Computed values

Hf2CrIr (P4/mmm) was studied in HSE06 hybrid DFT, where its elastic constant C13 equals 108.9 GPa, its elastic constant C33 equals 293.5 GPa, its elastic constant C44 equals 100.8 GPa, its largest spin moment on one atom equals 2.125 μB, its Poisson's ratio (Hill average) equals 0.272 and its longitudinal speed of sound in a polycrystal equals 4.397 km/s. Within vdW-DF-C09, Nb4SeS11 (Pm) is found to have a density of states within about 0.4 eV of the Fermi level of 0.250 states/eV per atom.